Computed values

Cs2O, 2D sheet / DFT (r2SCAN) / lowest zone-center optical phonon frequency (negative if imaginary): 50.91 cm^-1
InAl5PSb5 (space group No. 156) / PET-OMat-S (machine-learned potential) / lowest zone-center optical phonon frequency (negative if imaginary): 27.88 cm^-1
La2CuAu3Pb4 (space group No. 115) / PET-MAD-S 1.6 (machine-learned potential) / lowest zone-center optical phonon frequency (negative if imaginary): -47.90 cm^-1
Ta2Nb2Ni5 (space group No. 71) / PET-OMat-S (machine-learned potential) / lowest zone-center optical phonon frequency (negative if imaginary): 76.80 cm^-1
AgZn2InSe4 (space group Pm) / DFT (r2SCAN) / lowest zone-center optical phonon frequency (negative if imaginary): 11.29 cm^-1
CClN (space group No. 59), at 1.5 GPa / HSE06+D3 / lowest zone-center optical phonon frequency (negative if imaginary): 74.73 cm^-1
YNi4Cd (space group No. 216) / PET-OMat-S (machine-learned potential) / lowest zone-center optical phonon frequency (negative if imaginary): 124.5 cm^-1
LuCo2Ni (space group No. 123) / PET-OMat-S (machine-learned potential) / lowest zone-center optical phonon frequency (negative if imaginary): 76.06 cm^-1
RbCaSbI6 (space group P312) / DFT (PBEsol) / lowest zone-center optical phonon frequency (negative if imaginary): 11.43 cm^-1 / average high-frequency dielectric constant: 4.151 / static refractive index n(0) averaged over directions: 2.037 / optical anisotropy Δn (ne − no): -0.185
LuNb2Al4 (space group No. 139) / hybrid DFT (HSE06) / lowest zone-center optical phonon frequency (negative if imaginary): 98.75 cm^-1
ZrTlAl2 (space group P4/mmm) / vdW-DF2 / lowest zone-center optical phonon frequency (negative if imaginary): 73.66 cm^-1
TaV2CrN4 (space group No. 160) / PET-OMat-S (machine-learned potential) / lowest zone-center optical phonon frequency (negative if imaginary): 103.6 cm^-1
Sr2NiPtO6 (space group No. 164) / DFT (PBEsol) / lowest zone-center optical phonon frequency (negative if imaginary): 64.78 cm^-1
Au2Pb5 (space group R-3m) / DFT (PBEsol) / lowest zone-center optical phonon frequency (negative if imaginary): 29.04 cm^-1
WTaCo8Al2 (space group P3m1) / PET-OMat-S (machine-learned potential) / lowest zone-center optical phonon frequency (negative if imaginary): 75.21 cm^-1
Au2AgSn4 (space group No. 166) / hybrid DFT (HSE06) / lowest zone-center optical phonon frequency (negative if imaginary): 30.29 cm^-1
Nb7Ni (space group No. 166) / SevenNet-l3i5 (machine-learned potential) / lowest zone-center optical phonon frequency (negative if imaginary): 19.58 cm^-1
La3Al15Hf5O37 (space group No. 9) / DFT (PBEsol) (remark: doubtful: the cell isn't fully relaxed) / lowest zone-center optical phonon frequency (negative if imaginary): 56.00 cm^-1
In4SnTe4 (space group No. 205) / PET-MAD-S 1.6 (machine-learned potential) / lowest zone-center optical phonon frequency (negative if imaginary): 29.71 cm^-1
Co4Pt5Zn (space group No. 123) / DFT (PBEsol) / lowest zone-center optical phonon frequency (negative if imaginary): 44.25 cm^-1
Co10Au2In3Bi (space group No. 47) / MACE-MPA-0 (machine-learned potential) / lowest zone-center optical phonon frequency (negative if imaginary): -62.43 cm^-1
Sc2Ti2CrAl3 (space group No. 119) / PET-OMat-S (machine-learned potential) / lowest zone-center optical phonon frequency (negative if imaginary): 99.42 cm^-1
Cd2HgS2Te (space group I-4m2) / Stillinger-Weber (force field) / lowest zone-center optical phonon frequency (negative if imaginary): 70.19 cm^-1
Sc2S2Se (space group No. 160) / rev-vdW-DF2 / lowest zone-center optical phonon frequency (negative if imaginary): 77.79 cm^-1